First-principles data

We ran GW (G0W0@PBE) on YScTa2O8 in P2 and found that its calculated smallest direct gap is 5.987 eV. When B5P3Sb2 in R3m is calculated with WC, the formation energy is 0.0 eV per atom.